Calculated properties

Calculations on the (110) Ba3InO surface (space group Pm-3m, cubic) with DFT-r2SCAN yield an E_vac − E_F of 2.1 eV. With DFT-r2SCAN, we obtain for the (111) NaTl-type LiIn surface an E_vac − E_F of 3.3 eV. With DFT-r2SCAN, we obtain for the (010) CuPdS2 surface (space group Pmna, orthorhombic) an E_vac − E_F of 5.8 eV. Calculations on the (-211) surface of Fe4Ni3 (space group P-1) with DFT-r2SCAN yield an E_vac − E_F of 4.9 eV. With r2SCAN+rVV10, we obtain for the (10-17) Bi2Sb2S3 surface (space group R-3m, rhombohedral) an E_vac − E_F of 4.3 eV. Calculations on the (10-14) surface of Ti3PtN (space group R-3c) with DFT-r2SCAN yield an E_vac − E_F of 2.8 eV. With DFT-r2SCAN, we obtain for the (101) PdPt3 surface (space group I4/mmm, tetragonal) an E_vac − E_F of 5.2 eV. With DFT-r2SCAN, we obtain for the (331) Ta2WRu surface (space group Fm-3m, cubic) an E_vac − E_F of 4.4 eV. Calculations on the (101) surface of ZrAu (space group P4/mmm) with r2SCAN+rVV10 yield an E_vac − E_F of 4.2 eV. With DFT-r2SCAN, we obtain for the (20-21) NiAs-type chromium antimonide surface an E_vac − E_F of 4.5 eV. With r2SCAN+rVV10, we obtain for the (150) scandium digermanide surface (space group Cmcm, orthorhombic) an E_vac − E_F of 4.3 eV. With DFT-r2SCAN, we obtain for the (201) CaPd3As2 surface (space group C2/m, monoclinic) an E_vac − E_F of 3.2 eV. With DFT-r2SCAN, we obtain for the (130) Mo3N2 surface (space group Immm, orthorhombic) an E_vac − E_F of 3.9 eV. With DFT-r2SCAN, we obtain for the (001) NaTi2O4 surface (space group Pnma, orthorhombic) an E_vac − E_F of 3.0 eV. Calculations on the (210) niobium tetratelluride surface (space group P4/mcc, tetragonal) with r2SCAN+rVV10 yield an E_vac − E_F of 4.2 eV. Calculations on the (111) Nd2CuSn6 surface (space group Cmmm, orthorhombic) with DFT-r2SCAN yield an E_vac − E_F of 3.8 eV. Calculations on the (103) Zr2Ag surface (space group I4/mmm, tetragonal) with r2SCAN+rVV10 yield an E_vac − E_F of 4.0 eV. Calculations on the (10-13) Sc2Zr3N4 surface (space group P-3m1, trigonal) with DFT-r2SCAN yield an E_vac − E_F of 2.7 eV. With DFT-r2SCAN, we obtain for the (310) Fe2Co13 surface (space group C2/m, monoclinic) an E_vac − E_F of 4.5 eV. Calculations on the (105) CePd2Ge2 surface (space group I4/mmm, tetragonal) with DFT-r2SCAN yield an E_vac − E_F of 3.6 eV. With DFT-r2SCAN, we obtain for the (100) surface of Zr4Cu3 (space group I4/mmm) an E_vac − E_F of 3.9 eV. Calculations on the (130) Ti3AlN surface (space group Cmcm, orthorhombic) with DFT (LDA) yield an E_vac − E_F of 4.1 eV. Calculations on the (-111) surface of Ni7PtSi8 (space group P-1) (no spin) with DFT-r2SCAN yield an E_vac − E_F of 4.7 eV. With r2SCAN+rVV10, we obtain for the (001) surface of TaNi5 (space group C2/m) (no spin) an E_vac − E_F of 4.7 eV. With DFT-r2SCAN, we obtain for the (021) Fe2Ni surface (space group Cmcm, orthorhombic) an E_vac − E_F of 4.0 eV. With DFT-r2SCAN, we obtain for the (331) surface of Zr2TcCo (space group Fm-3m) an E_vac − E_F of 3.9 eV. Calculations on the (100) Ca3PdCu surface (space group P2_1/m, monoclinic) with DFT-r2SCAN yield an E_vac − E_F of 2.9 eV. With r2SCAN+rVV10, we obtain for the (001) Zr4TaN4 surface (space group I4/m, tetragonal) an E_vac − E_F of 3.0 eV. Calculations on the (31-1) Sc2Hf2N3 surface (space group C2/m, monoclinic) with DFT-r2SCAN yield an E_vac − E_F of 2.8 eV. With DFT-r2SCAN, we obtain for the (001) Pt2Ge3 surface (space group Pnma, orthorhombic) an E_vac − E_F of 4.7 eV. With DFT-r2SCAN, we obtain for the (01-15) Hf2Ni3Si surface (space group R-3m, rhombohedral) (NM calculation) an E_vac − E_F of 4.0 eV. With DFT-r2SCAN, we obtain for the (001) surface of SrCu9Si4 (space group I4/mcm) an E_vac − E_F of 3.1 eV.